1. isolated neutral O–Ru atom pair, vs. E$_{cm}$, classical scattering on the repulsive part of V(r), lowest state found: scalar-relativistic CCSD(T) (remark: not checked against measurements) diffusion cross section at 100 eV 2.44 Å², diffusion cross section at 300 eV 1.54 Å², diffusion cross section at 1000 eV 0.809 Å²
2. the gas-phase dissociation SeO2F2⁻ → SeO2F⁻ + F: ωB97M-V//ωB97X-D3(BJ) (remark: not checked against measurements) fragmentation energy at 0 K 1.85 eV
3. a-In–Ga–Zn–O with cation ratio In:Ga:Zn = 2:2:1, O atom (bonded to 3 Ga at 1.86 to 1.98 Å), undefected host, quenched structure no. 8: r2SCAN (remark: such values missed their lab check; a learned potential made the glass) ¹⁷O quadrupole coupling constant (C_Q) 4.49 MHz, EFG asymmetry parameter η 0.39
4. layered hexagonal (held flat) AlN with Sc on 25% of the cation sites, clamped to the wurtzite phase's (0001) plane at -2% biaxial strain, one quasi-random Al36Sc12N48 cell: r2SCAN+rVV10 mean Bader net atomic charge on aluminum 2.52 e, mean Bader net atomic charge on scandium 1.84 e, mean Bader net atomic charge on nitrogen -2.35 e